Simulation summary

AlF3 in Cmcm, F vacancy, site 8g at 0.22 0.73 0.25 by DD-RSH-CAM -> ε(1+/0) − Ev 10.99 eV, Ec − ε(1+/0) 4.65 eV, ε(0/1-) − Ev 11.66 eV, Ec − ε(0/1-) 3.98 eV
NbO in Pm-3m, dilute Sn solute by r2SCAN (remark: it replaces Nb) -> heat of solution ΔH_sol at the solubility limit 2.77 eV, solute misfit volume 6.6 Å³ per solute atom
Zn₂GaPN₄ in I4̄, No. 82, Zn-site Li (LiZn), Wyckoff position 2c at (0, 0.5, 0.25) by HSE06 (remark: further charges may be stable) -> ε(0/1-) − Ev 0.39 eV, Ec − ε(0/1-) 3.49 eV
CdZnTe2 in I-42d, interstitial Cd, in the growth that favours it most by r2SCAN+rVV10 with HSE06 band edges (remark: further charges may be stable) -> formation energy at the VBM for charge state +2 -0.10 eV, formation energy at the VBM for charge state +1 0.99 eV, formation energy at the VBM for charge state 0 2.42 eV
cubic Y2O3 in Ia-3, vacancy of Y next to interstitial H by HSE06 (remark: the host may rearrange around v_Y–H_i(+1)) -> binding energy (V_Y⁰ + Hᵢ¹⁺ ⇌ (V_Y-Hᵢ)¹⁺, positive = bound) 1.17 eV
wurtzite ZnSe in P63mc, interstitial Zn by r2SCAN with HSE06 band edges (remark: further charges may be stable) -> full width at half maximum of the emission band at 300 K for hole capture at charge +1 0.37 eV
RbSbBrF₃ in P1̄, No. 2, (001) facet, outermost layer F, subsurface Rb, from the bulk band edges by r2SCAN -> CBM depth below vacuum 2.02 eV
cubic diamond (C), Fe at an interstitial site (Feᵢ), optimal growth conditions for forming the defect by r2SCAN with HSE06 band edges -> formation energy at the VBM for charge state +2 13.37 eV, formation energy at the VBM for charge state +1 13.62 eV, formation energy at the VBM for charge state 0 15.32 eV, formation energy at the VBM for charge state -1 18.84 eV, formation energy at the VBM for charge state -2 24.36 eV
NpSi in Cmcm, No. 63, (001) facet, outermost layer Si, subsurface 2 Np by r2SCAN -> on-site magnetic moment μ of the outermost Np atoms 3.79 Bohr magnetons
CaSc₂O₄ in Pnma, No. 62 by r2SCAN -> formation enthalpy -3.69 eV/atom
Sc2Se2S in C2/m, interstitial Se, in the growth that favours it most by r2SCAN with HSE06 band edges -> formation energy at the VBM for charge state +2 1.44 eV, formation energy at the VBM for charge state +1 1.52 eV, formation energy at the VBM for charge state 0 1.64 eV
SrCu₄As₂ in R3̄m, No. 166, (101̄4) facet, outermost layer Cu, subsurface Cu and SrAs₂ by r2SCAN -> directionally averaged tensile surface stress 0.5 N/m
4H-SiC in P6₃mc, No. 186, Si-site B paired with Si-site Sc (BSi–ScSi) by r2SCAN -> ε(0/1-) − Ev 0.27 eV, ε(1-/2-) − Ev 1.16 eV
Co₂(OH)₃Cl in C2/m, No. 12, (110) facet, outermost layer half a layer of Co, subsurface H, from the bulk band edges by r2SCAN+U -> ionization potential (IP) 6.45 eV
LaCo₄Zn in P6̄m2, No. 187 by r2SCAN -> calculated VBM–CBM gap 0.00 eV
C₃H₄KN₃OS₃ in P1̄, No. 2, (101) facet, outermost layer KH, subsurface 2 O, S, H and KC₆H₆N₅S₂, from the bulk band edges by r2SCAN+rVV10 -> CBM depth below vacuum 3.20 eV
pyrite-type NiP₂, (110) facet, outermost layer P, subsurface Ni₂P₂ by r2SCAN -> E_surf 1.53 J m⁻²
InAl₃As₄ in P4̄3m, No. 215, As-site O (OAs) by r2SCAN with HSE06 band edges -> 0–0 transition energy for hole capture starting from charge state 0 1.20 eV, E_rel (h⁺ capture at q = 0) 0.76 eV, average vibrational quantum for hole capture by a center of charge 0 22 meV, lower bound on the Huang–Rhys factor S for hole capture in charge state 0 34.5, classical barrier ΔEb for non-radiative hole capture in the 0 charge state 0.06 eV
thortveitite-type Sc₂Si₂O₇, O-site F (FO), crystallographic position 8j, x/a = 0.24, y/b = 0.16, z/c = 0.21 by r2SCAN with HSE06 band edges -> ε(1+/0) − Ev 5.16 eV, Ec − ε(1+/0) 1.23 eV
RhSbAs in P2₁/c, No. 14, Rh vacancy (VRh) by r2SCAN with HSE06 band edges (remark: further charges may be stable) -> ε(0/1-) − Ev 0.43 eV, Ec − ε(0/1-) 0.16 eV
Y₂Ni₁₂As₇ in P6̄, No. 174, (0001) facet, outermost layer YNi₆As₃, subsurface YNi₆As₄ by r2SCAN -> workfunction 4.36 eV
SrNiGe3 in I4mm, dilute Ga solute by r2SCAN (remark: it replaces Ge; with a chemical potential of -0.12 eV for the replaced atom) -> E_sol relative to the pure solute element -0.21 eV
MnVSbO₆ in Pbcn, No. 60, (001) facet, outermost layer O, subsurface O and O by r2SCAN+U -> E_surf 1.51 J m⁻²
ZrGe2 in Cmcm, (021) surface, ending in Ge over Ge and Zr by r2SCAN -> workfunction 4.67 eV